Simulation summary

Crystal	Space group	Case	Method	Remark	Result
MoWS2Se2	P3m1	Sb substituting for Se (next to 3 Mo), sublattice concentration 1/8	HSE06+D3(BJ)	doubtful	net spin magnetic moment per cell 0.500 μB; largest single-site spin moment (m_max) 0.109 μB
GaMnGe	P4/nmm	Pb substituting for Ga, sublattice concentration 1/8	r2SCAN+rVV10	doubtful	net spin magnetic moment per cell 26.11 μB
Ga2GeO5	Pnnm	P substituting for O (site 2 of 4), sublattice concentration 1/20	PBEsol+SOC	-	net spin magnetic moment per cell 1 μB; largest single-site spin moment (m_max) 0.309 μB; highest atom-resolved orbital moment mL in absolute value 0.000 μB
Ni2MgO5	C2221	neutral Mg interstitial, 32-atom simulation cell	r2SCAN+rVV10	doubtful: the moment doesn't fit the electron count, so bands are partly filled on this k-mesh	net spin magnetic moment per cell 0.667 μB; largest single-site spin moment (m_max) 1.094 μB
ordered Cs1.5K0.5S	P-4m2	Bi substituting for S, sublattice concentration 1/8	PBEsol	-	net spin magnetic moment per cell 1 μB; largest single-site spin moment (m_max) 0.589 μB
IrMgRbCl6	P312	neutral vacant Cl site, 27-atom simulation cell	r²SCAN	-	net spin magnetic moment per cell 1 μB; largest single-site spin moment (m_max) 0.623 μB
TaSnO3	C2	Ga substituting for Sn (site 2 of 2), sublattice concentration 1/6	r2SCAN+D3(BJ)-ATM	doubtful: the moment doesn't fit the electron count, so bands are partly filled on this k-mesh	net spin magnetic moment per cell 0.778 μB; largest single-site spin moment (m_max) 0.034 μB
ordered Mg0.5Hg0.5Se	P1	Au substituting for Hg (site 2 of 2), x_Au = 12.5%	PBEsol	-	net spin magnetic moment per cell 1 μB; largest single-site spin moment (m_max) 0.245 μB